First-principles data

MoHfSc$_2$ (No. 225) / GGA-PBEsol / ΔH$_f$ 0.3 eV atom⁻¹
BiHg (No. 166) / r2SCAN+rVV10 / ΔH$_f$ 0.2 eV atom⁻¹
ZrGe3 (Cmcm) / r2SCAN+rVV10 / ΔH$_f$ -0.4 eV atom⁻¹
PdY$_5$Te$_4$ (No. 63) / r²SCAN / ΔH$_f$ -1.4 eV atom⁻¹
zinc-blende HgSe (No. 216) / GGA-PBEsol / ΔH$_f$ -0.2 eV atom⁻¹ [observed: formation enthalpy = -57 kJ/mol (α, 298.15 K, evaluated from vapour pressure, emf and solubility data)]
Ba2SrI6 (P-62m) / r2SCAN+rVV10 / ΔH$_f$ -2.0 eV atom⁻¹
AuK$_5$O$_2$I$_2$ (No. 55) / r2SCAN+rVV10 / ΔH$_f$ -1.4 eV atom⁻¹
Pt$_5$Ba (No. 191) / r²SCAN / ΔH$_f$ -0.6 eV atom⁻¹
Al$_2$Pd$_5$Pr (No. 139) / r²SCAN / ΔH$_f$ -0.9 eV atom⁻¹
LaLiSbH (No. 156) / r²SCAN / ΔH$_f$ -1.1 eV atom⁻¹
CaBe2BN3 (Amm2) / r2SCAN+rVV10 / ΔH$_f$ -1.2 eV atom⁻¹
K3BAs2 (C2/c) / r2SCAN+rVV10 / ΔH$_f$ -0.5 eV atom⁻¹
PtSr$_2$ (No. 225) / r²SCAN / ΔH$_f$ -0.7 eV atom⁻¹
Ba3TeO4Br2 (Amm2) / r2SCAN+rVV10 / ΔH$_f$ -2.5 eV atom⁻¹
KIn(SeO3)2 (P-3) / r²SCAN / ΔH$_f$ -1.3 eV atom⁻¹
SrCdSi (P4/nmm) / rev-vdW-DF2 / ΔH$_f$ -0.4 eV atom⁻¹
YSr$_2$SbO$_6$ (No. 225) / HSE / ΔH$_f$ -2.7 eV atom⁻¹
PbPdBa (No. 198) / r2SCAN+rVV10 / ΔH$_f$ -0.7 eV atom⁻¹
AlMg$_2$ (No. 189) / GGA-PBE / ΔH$_f$ 0.0 eV atom⁻¹
Fe$_2$Sc (No. 227) / r²SCAN / ΔH$_f$ -0.2 eV atom⁻¹
PtTl$_2$Br$_4$ (No. 123) / rev-vdW-DF2 / ΔH$_f$ -0.6 eV atom⁻¹
Al$_3$GaO$_6$ (No. 146) / r²SCAN / ΔH$_f$ -3.0 eV atom⁻¹
Ti$_2$Se$_2$S (No. 71) / GGA-PBEsol / ΔH$_f$ -1.3 eV atom⁻¹
CsSiPTe (No. 82) / r2SCAN+rVV10 / ΔH$_f$ -0.5 eV atom⁻¹
NaFe2As2 (I4/mmm), no spin / r²SCAN / ΔH$_f$ -0.1 eV atom⁻¹
Ba$_3$SiS (No. 221) / r2SCAN+rVV10 / ΔH$_f$ -0.9 eV atom⁻¹
SbSCl (No. 33) / r2SCAN+D4 / ΔH$_f$ -0.7 eV atom⁻¹
Pb2TeI2 (R-3m) / HSE06+D3 / ΔH$_f$ -0.6 eV atom⁻¹
Te$_3$O$_5$F$_2$ (No. 4) / r2SCAN+rVV10 / ΔH$_f$ -1.4 eV atom⁻¹
Cs$_3$SbOSe$_3$ (No. 36) / r2SCAN+rVV10 / ΔH$_f$ -1.2 eV atom⁻¹
Cu$_2$O (No. 227) / HSE / ΔH$_f$ -0.4 eV atom⁻¹ [observed: Cu2O (cuprite, Pn-3m): formation enthalpy = -168.6 kJ/mol (298 K)]
GaTeBr3Cl4 (P213) / r2SCAN+D4 / ΔH$_f$ -0.9 eV atom⁻¹